Zr5MoRu4 in P4/mmm by DFT-r2SCAN => Bader partial charge averaged over Zr sites 1.46 e, Bader partial charge averaged over Mo sites -1.11 e, Bader partial charge averaged over Ru sites -1.55 e
K2YNpO6 in Fm-3m by r2SCAN shifted to the HSE06 gap + spin-orbit coupling => threshold energy for direct absorption of 10 per micrometer 3.99 eV, absorption coefficient at 589 nm from direct transitions 0.00 per μm, ideal solar cell efficiency η (thickness L = 0.5 μm, direct absorption) 5.9 %
K3MnIn3Br8 in R-3m by r2SCAN+U+rVV10 => mean Mn spin magnetic moment including the spin polarization it induces 5 Bohr magnetons
ZrNi2Zn3 in P6/mmm by DFT-r2SCAN (remark: metallic, and in good metals electrons carry most of the heat) => electron thermal conductivity ke at room temperature (WF law) 24 W m⁻¹ K⁻¹, Pugh's ductility index (B/G) 2.21, speed of longitudinal sound waves 5.45 km s⁻¹, transverse elastic wave velocity vt 2.90 km s⁻¹, average sound speed v_avg 3.24 km s⁻¹, Debye characteristic temperature 400 K, amorphous limit of the lattice thermal conductivity 1.1 W m⁻¹ K⁻¹
MnP2O7 in P21 by r2SCAN+U => distance to the convex hull 10 meV/atom, ρ 3.19 g cm⁻³
Ba5As2OSe in Cmc21 by r2SCAN+rVV10 => Ba 5p orbital occupancy per atom 5.9, occupied Ba 5p band center relative to the valence band maximum -13.31 eV, As 4s orbital occupancy per atom 1.8, occupied As 4s band center relative to the valence band maximum -8.93 eV, As 4p orbital occupancy per atom 4.9, occupied As 4p band center relative to the valence band maximum -0.94 eV
BaAgScTe3 in P21/m by r2SCAN+rVV10 => incompressibility 39 GPa
RbLu(SeO3)2 in P63mc by DFT-r2SCAN => distance between the nearest selenium and oxygen atoms 1.69 Å, distance between the nearest lutetium and oxygen atoms 2.18 Å, distance between the nearest rubidium and oxygen atoms 3.07 Å